| crystal | space group | case | functional | result | lab value |
|---|---|---|---|---|---|
| Ca₂WAl | No. 63 | - | DFT-r2SCAN | density 4.11 g/cm³; energy above competing phases 86 meV/atom; cohesive energy 4.01 eV/atom; states at Fermi level 0.71 per eV per atom | - |
| Mo₇B₂ | No. 59 | - | DFT-r2SCAN | density 9.64 g/cm³; energy above competing phases 9 meV/atom; cohesive energy 5.98 eV/atom; states at Fermi level 0.50 per eV per atom | - |
| In2Te3 | C2/m | no spin | r2SCAN+rVV10 | density 5.57 g/cm³; cohesive energy 2.94 eV/atom | In2Te3 (F-43m): cohesive energy = 2.72 eV per atom (heats of formation); In2Te3 (cubic, F-43m): density = 5.75 g/cm³ (298 K) |
| LaNb₈O₁₄ | No. 55 | - | DFT-r2SCAN | density 6.51 g/cm³; energy above competing phases 14 meV/atom; cohesive energy 6.92 eV/atom; states at Fermi level 0.16 per eV per atom | - |
| SrNb₂ | No. 11 | - | DFT-r2SCAN | density 4.92 g/cm³; energy above competing phases 75 meV/atom; cohesive energy 4.81 eV/atom; states at Fermi level 1.10 per eV per atom | - |
| Mn2Fe2Rh2AlB2 | Cmmm | - | DFT-r2SCAN | density 7.89 g/cm³; energy above competing phases 65 meV/atom; cohesive energy 5.23 eV/atom; states at Fermi level 0.30 per eV per atom | - |
| BiZn₂RhO₅ | No. 8 | - | r2SCAN+rVV10 | density 8.03 g/cm³; energy above competing phases 55 meV/atom; cohesive energy 4.22 eV/atom | - |
| V₂OS₃ | No. 12 | - | r2SCAN+rVV10 | density 3.53 g/cm³; energy above competing phases 113 meV/atom; cohesive energy 5.02 eV/atom; states at Fermi level 0.42 per eV per atom | - |
| Ti₄C₃N | No. 166 | - | DFT-r2SCAN | density 5.03 g/cm³; energy above competing phases 6 meV/atom; cohesive energy 7.04 eV/atom; states at Fermi level 0.18 per eV per atom | - |
| ScAg2Sn | P3m1 | - | DFT-r2SCAN | density 7.78 g/cm³; energy above competing phases 80 meV/atom; cohesive energy 3.55 eV/atom; states at Fermi level 0.36 per eV per atom | - |
| Pt2TiSiS6 | Pm | - | r2SCAN+rVV10 | density 5.21 g/cm³; energy above competing phases 48 meV/atom; cohesive energy 4.88 eV/atom; states at Fermi level 0.05 per eV per atom | - |
| ScAlP | No. 62 | - | r2SCAN+rVV10 | density 3.43 g/cm³; energy above competing phases 280 meV/atom; cohesive energy 4.69 eV/atom; states at Fermi level 0.37 per eV per atom | - |
| CoAl₃O₆ | No. 7 | - | DFT-r2SCAN | density 4.61 g/cm³; energy above competing phases 13 meV/atom; cohesive energy 6.05 eV/atom | - |
| SrScO | No. 63 | - | DFT-r2SCAN | density 3.09 g/cm³; energy above competing phases 52 meV/atom; cohesive energy 4.98 eV/atom; states at Fermi level 0.41 per eV per atom | - |
| Nb6BiSb | Fmmm | - | DFT-r2SCAN | density 9.43 g/cm³; energy above competing phases 263 meV/atom; cohesive energy 5.37 eV/atom; states at Fermi level 0.85 per eV per atom | - |
| CuTaF₈ | No. 63 | - | r2SCAN+rVV10 | density 4.92 g/cm³; energy above competing phases 35 meV/atom; cohesive energy 4.69 eV/atom | - |
| SrCr₃Ga₅ | No. 129 | - | DFT-r2SCAN | density 6.10 g/cm³; energy above competing phases 94 meV/atom; cohesive energy 3.14 eV/atom; states at Fermi level 0.34 per eV per atom | - |
| LiTaSi₂N₄ | No. 194 | - | DFT-r2SCAN | density 6.36 g/cm³; energy above competing phases 240 meV/atom; cohesive energy 5.84 eV/atom; states at Fermi level 0.06 per eV per atom | - |
| Co5Ge | Cmmm | - | DFT-r2SCAN | density 8.97 g/cm³; energy above competing phases 69 meV/atom; cohesive energy 4.55 eV/atom; states at Fermi level 0.60 per eV per atom | - |
| VMoF₈ | No. 38 | - | r2SCAN+U+rVV10 | density 2.86 g/cm³; energy above competing phases 99 meV/atom | - |
| ZnSnSe₂ | No. 156 | - | r2SCAN+rVV10 | density 5.52 g/cm³; energy above competing phases 90 meV/atom; cohesive energy 3.20 eV/atom | - |
| Sr7LaSc2V6O24 | C2/m | - | DFT-r2SCAN | density 5.37 g/cm³; energy above competing phases 32 meV/atom; cohesive energy 6.20 eV/atom; states at Fermi level 0.12 per eV per atom | - |
| Au₂SbI | No. 12 | - | DFT-r2SCAN | density 8.56 g/cm³; energy above competing phases 62 meV/atom; cohesive energy 2.74 eV/atom; states at Fermi level 0.33 per eV per atom | - |
| CuPtSc₂O₆ | No. 12 | - | DFT-r2SCAN | density 6.57 g/cm³; cohesive energy 5.74 eV/atom | - |
| Cr₂SiOSe₄ | No. 51 | - | r2SCAN+rVV10 | density 4.39 g/cm³; energy above competing phases 304 meV/atom; cohesive energy 4.13 eV/atom; states at Fermi level 0.30 per eV per atom | - |
| Ag₂Ir₂O₅ | No. 166 | - | DFT-r2SCAN | density 9.75 g/cm³; energy above competing phases 252 meV/atom; cohesive energy 4.23 eV/atom; states at Fermi level 0.47 per eV per atom | - |
| Cu₆ThO₈ | No. 225 | - | r2SCAN+U | density 5.88 g/cm³; energy above competing phases 120 meV/atom | - |
| Mg₂Ti₃O₈ | No. 186 | - | DFT-r2SCAN | density 3.76 g/cm³; energy above competing phases 48 meV/atom; cohesive energy 6.31 eV/atom | - |
| MgAg₄ | No. 87 | - | r2SCAN+rVV10 | density 8.85 g/cm³; cohesive energy 2.99 eV/atom; states at Fermi level 0.268 per eV per atom | - |
| NiCu₃Au₄ | No. 123 | - | DFT-r2SCAN | density 14.98 g/cm³; energy above competing phases 34 meV/atom; cohesive energy 3.76 eV/atom; states at Fermi level 0.35 per eV per atom | - |
| rock-salt InSb | - | - | r2SCAN+rVV10 | density 7.08 g/cm³; cohesive energy 2.78 eV/atom; states at Fermi level 0.591 per eV per atom | InSb (F-43m): cohesive energy = 128.5 kcal/mol; InSb (zinc blende, F-43m): density = 5.74 g/cm³ (solid at melting point) |
| PtSnS₂ | No. 31 | - | r2SCAN+rVV10 | density 8.16 g/cm³; energy above competing phases 42 meV/atom; cohesive energy 4.49 eV/atom; states at Fermi level 0.03 per eV per atom | - |